First-principles data

compound; symmetry; case; functional; remark; result
SrSnS2; P21/m, No. 11; -; HSE06; -; calculated direct band gap 0.915 eV
Ti4CO; I41md; (110) surface, 4.9 Å film; LDA; -; DOS within ~0.2 eV of EF 1.379 states/eV per atom
Fe5Ni; P-1, No. 2; -; HSE06; -; volume per atom 12.1 Å3/atom
CuBi; -; Ge_Bi (11-fold site) in a sheet, 1 in every 16 substituted; HSE06; doubtful; substitution energy 0.69 eV
MnPt4PdAs; P4/mmm, No. 123; neutral Pt_Pd, 28-atom simulation cell, with respect to the elemental phases; r²SCAN-L; doubtful: it includes the strain energy of another functional's geometry; ΔEf 0.01 eV
MgZr2; -; (10-11) film, about 14 Å thick, with Ca for the outermost Mg; LDA; -; DOS within ~0.2 eV of EF 1.112 states/eV per atom
Ni3PtSi4Ge4; I4/mmm, No. 139; -; HSE06; -; DOS within ~0.4 eV of EF 0.256 states/eV per atom
Fe5Ni3B4; Amm2; -; PBEsol; -; volume per atom 8.6 Å3/atom
TaRu2Fe; Fm-3m, No. 225; (110)-oriented surface, thickness t = 4.3 Å; r2SCAN; -; net spin moment 1.03 Bohr magnetons per atom
Ge3SiC; Cm, No. 8; (010)-oriented surface, thickness t = 5.5 Å; PBEsol; -; surface energy per unit area 0.90 J/m²
ordered Cd0.125Zn0.875O; P3m1, No. 156; Ga_Cd, 1 in every 4 substituted; r2SCAN; -; calculated highest occupied to lowest unoccupied eigenvalue gap 0.000 eV
Rh4CuNiAl6; C2/m, No. 12; -; PBEsol; -; "polycrystalline transverse sound velocity 3.087 km s⁻¹; Debye characteristic temperature from elastic data 439.1 K"